First-principles data

HSE06 on r²SCAN geometries run on amorphous Ga2O3 (a-Ga2O3), hydroxyl's O at interstitial H (charge -1; with two electrons trapped on metals) (remark: such values missed their lab check; a learned potential made the glass; most sites include a lasting rearrangement of the glass; most sites are probably less stable than at charge +1) finished: ¹⁷O C_Q magnitude (mean of 16 sites) = 6.36 MHz, minimum magnitude of the ¹⁷O quadrupolar coupling constant C_Q over 16 sites = 3.87 MHz, ¹⁷O C_Q magnitude (max of 16 sites) = 7.54 MHz, 1σ variation over 16 sites in the unsigned ¹⁷O NMR quadrupolar coupling C_Q = 0.98 MHz
r²SCAN with HSE06 band edges run on c-BN, Fe_B center (remark: less sure for a partly filled d or f shell; a charge may not be stable; the host's gap may be too narrow; this method missed its lab check) finished: (-2/-1) thermodynamic transition level above the valence band edge = 5.75 eV, (-2/-1) thermodynamic transition level below the conduction band edge = 0.04 eV
r²SCAN+rVV10 run on a-SiO2 (4.1 OH/nm²), isopropoxodimethylaluminium adsorbed on a full inhibitor layer of bis(dimethylamino)dimethylsilane (bound by SiMe2(NMe2)2 + H* → SiC4H12N* + C2H7N; 2.1 per nm²), less one molecule per cell,, cell footprint 1.45 nm² (remark: not checked against measurements; one patch of a glass that a learned potential made; the reference layer relaxed to a lower form; the slab has a lower form) finished: molecular adsorption energy (negative if bound) = -1.62 eV
rev-vdW-DF2 run on elementary step SiH2Cl2* + * → SiH2Cl* + Cl* on Cu(111) finished: chlorine-silicon distance in the activated complex (bond being broken) = 2.74 angstrom, ν‡ (magnitude of the imaginary frequency, fixed slab) = 197 cm⁻¹, Bader charge on the adsorbate in the transition state (net) = -0.38 e, ZPE correction to the forward barrier = -0.02 eV
LAK on r²SCAN geometries run on non-crystalline In–Ga–Zn oxide with [In]:[Ga]:[Zn] = 1:3:6, Zn atom (bonded to 4 O; 2.76 Å from the defect) at an O vacancy holding two H (charge 0; as two H on metals; the missing O was bonded to 1 Ga and 3 Zn; nearest metals Ga at 1.9 Å, Zn at 2.0 Å, Zn at 2.0 Å, Zn at 2.3 Å and Ga at 3.4 Å) (remark: such values missed their lab check; a learned potential made the glass) finished: ⁶⁷Zn quadrupolar coupling constant C_Q = 37.1 MHz
optB88-vdW//r²SCAN+rVV10 run on bare W(110), reaction SiMe3(NEt2) → C7H18NSi* + H* (by C-H scission; SiMe3(NEt2) = (diethylamino)trimethylsilane), 1.13 nm² cell (remark: r2SCAN+rVV10 missed its lab check on barriers) finished: activation energy Ea referenced to the adsorbed state = 0.52 eV, ΔE‡ relative to the separated reactants = -0.43 eV
optB88-vdW//rev-vdW-DF2 run on reaction SiH3OC(CH3)(CHC(CH3)(O))* → acac* + SiH3* on Sc/Si-terminated ScSi(010) (axes c < a < b), acac: acetylacetonate (remark: the same calculation in rev-vdW-DF2 missed its lab check; the program warned about an electronic state; a lower, chelated state may have been missed; it probably has a faster way to split) finished: barrier height from the adsorbed reactant to the transition state = 0.20 eV
r²SCAN run on non-crystalline In–Ga–Zn oxide with [In]:[Ga]:[Zn] = 1:4:1, Ga atom (bonded to 4 O; 3.14 Å from the defect) at interstitial H (charge -1; as H on metal; nearest metals Ga at 1.6 Å, Ga at 1.7 Å, Ga at 2.9 Å, Ga at 3.1 Å and Ga at 3.2 Å) (remark: not checked against measurements; a learned potential made the glass; usually not the lowest form at this charge; without the cell's charged background, about 0.2 eV higher per unit of positive charge; with the core hole its sign may differ) finished: ΔEB(Ga 1s, initial state) with respect to the pristine-film Ga average = -0.37 eV, initial-state contribution to the Ga 1s binding energy shift, referenced to the same atom with no defect present = -0.74 eV
detailed balance with unit sticking on optB88-vdW//rev-vdW-DF2 run on CH3CH2CH3(ads) on Si-terminated TiSi2(111), C54 phase (remark: the same calculation in rev-vdW-DF2 missed its lab check on binding energies) finished: log10 of the desorption rate constant in s⁻¹ at 200 °C = 11.5, log10 of the desorption rate constant in s⁻¹ at 300 °C = 12.0, log10 of the desorption rate constant in s⁻¹ at 400 °C = 12.3
DD-r²SCAN run on 4H-SiC (P63mc, no. 186), V_Si center, at a hexagonal (h) Si lattice site, total spin moment 2 μB in the 0 charge state and 3 μB in the -1 charge state, a metastable rather than ground state in the 0 charge state (remark: may be a broken-symmetry spin state; such values missed their lab check) finished: Eem for electron capture at q = 0 (vertical, if radiative) = 1.82 eV, vertical optical ionization energy, electron to the conduction band, initial charge state -1 = 2.30 eV, vertical emission energy for recombination of a valence band hole with the defect in charge state -1 = 1.20 eV, vertical optical transition energy for hole ionization at q = 0 = 1.68 eV
r²SCAN on HSE06 geometries run on wurtzite GaN, V_N center, charge 0, spin 1/2, about Cs symmetry, nucleus: Ga with 3 N at 1.95 to 1.96 Å, with the most spin finished: ⁶⁹Ga quadrupolar coupling constant CQ = 27.2 MHz, N↑ − N↓ in the atom's Voronoi cell = 0.150 electrons
r²SCAN with HSE06 band edges run on hexagonal La2O3 (P-3m1, no. 164), Ru_La center finished: ZPL (e⁻ capture at q = +2) = 2.94 eV, Franck–Condon relaxation energy on electron trapping by the +2 charge state = 0.86 eV, mean energy of the phonons coupled to electron capture by a center of charge +2 = 62 meV, lower bound on the electron–phonon coupling strength (Huang–Rhys S) for electron capture at defect charge +2 = 13.9, configuration-coordinate crossing-point barrier for electron capture by the +2 charge state = 1.26 eV, 300 K emission peak width (FWHM) for capture of a CBM electron by the +2 charge state = 0.60 eV
RPBE//r²SCAN+rVV10 run on AlN(0001), with NH2 on three in four of the top Al atoms and NH3 on the rest, etch step *Al + *NH2 + HCl(g) + H2O(g) → *Al-Cl + H2O(g) + NH3(g) (HCl turning NH2 into NH3, with H2O as the proton's relay), 1.00 nm² cell (remark: not checked against measurements; the polar slab has an unscreened field) finished: co-adsorption energy of both molecules before reaction (negative if bound) = -0.25 eV, ΔE_rxn (separated reactants → separated products) = -1.03 eV, energy of the adsorbed product state with respect to the separated reactants = -1.10 eV, energy to desorb both gaseous products = 0.08 eV
r²SCAN + T-matrix and Boltzmann transport run on baddeleyite-type HfO2, Nb_Hf center, charge state +1, free-carrier scattering neglected, directionally averaged (remark: this method missed its lab check on dopants that give free carriers; the defect's scattering is probably a little low; the host's anharmonic force constants fit less well than usual) finished: critical defect concentration for a 10% drop in κL at 300 K = 2.4e+20 cm^-3
r²SCAN+rVV10 run on non-crystalline Si3N4, reaction Si-N + HF → Si-F + H-N of one molecule with one Si-N bond, for one 1.78 Å Si–N bond chosen for its low-energy transition state, attacked Si coordinated by 4 N, leaving N by 3 Si, Si–N–Si angles 116° and 125° to that bond (remark: barely checked against measurements; a learned potential made the glass; probably about 0.2 eV too low, to judge by coupled cluster on molecules; the attacked bond doesn't fully break) finished: transition-state energy relative to the gas-phase molecule and pristine glass = 0.18 eV
ωB97X-D3(BJ) run on gas-phase reaction Si(CH3)3(NHSi(CH3)3) + cyclo[OSiH2OSiH2OSiH2OSiH2] → Si(CH3)3(NHSiH2OSiH2OSiH2OSiH2OSi(CH3)3), second reactant: a molecular model of a siloxane ring of four Si; surface modeled: silica finished: length of the first reactant's silicon–nitrogen bond undergoing reaction = 1.73 angstrom, Si-N Mayer BO (reacting bond, reactant 1) = 1.08, Hirshfeld partial charge on Si at the reaction center of the first reactant = 0.42 e, Si–O bond length (reacting bond, second reactant) = 1.63 angstrom, MBO of the reacting Si–O bond in reactant 2 = 1.12, Hirshfeld charge q(Si) at the reaction centre of the second reactant = 0.5 e